DFT results

vanadyl arsenate (space group #85) / r2SCAN meta-GGA / formation energy per atom -1.9 eV/atom
Na₃Bi₃O₈ (space group #12) / r2SCAN meta-GGA / formation energy per atom -1.3 eV/atom
TaHS₂ (space group #156) / DFT (PBE) / formation energy per atom -0.7 eV/atom
CsZnAlF₆ (space group #74) / r2SCAN meta-GGA / formation energy per atom -3.3 eV/atom
Li₇O₂Br₃ (space group #65) / DFT (PBE) / formation energy per atom -1.6 eV/atom
ZnCoS₂ (space group #33) / r²SCAN+rVV10 / formation energy per atom -0.7 eV/atom
Hf₃Te₂ (space group #139) / r²SCAN+D4 / formation energy per atom -0.7 eV/atom
RbCr₅Te₂Se₆ (space group #12) / r2SCAN meta-GGA / formation energy per atom -0.9 eV/atom
U₅CN₃ (space group #160) / r2SCAN meta-GGA / formation energy per atom -1.0 eV/atom
bismuth chloride (space group #2) / r²SCAN+D4 / formation energy per atom -1.2 eV/atom [measured: BiCl3 (phase not stated): formation enthalpy -379 kJ/mol (298 K)]
IrTeCl (space group #164) / r²SCAN+rVV10 / formation energy per atom -0.4 eV/atom
MoSBr (space group F-43m) / r²SCAN+rVV10 / formation energy per atom -0.9 eV/atom
Cs2GeI2Br4 (space group P4/mmm) / HSEsol / formation energy per atom -1.1 eV/atom
Ca₂AuBi (space group #225) / DFT (PBE) / formation energy per atom -0.8 eV/atom
Pt₂AlIBr₆ (space group #2) / r²SCAN+D4 / formation energy per atom -0.6 eV/atom
ZnGaZrN₃ (space group #160) / r2SCAN meta-GGA / formation energy per atom -1.0 eV/atom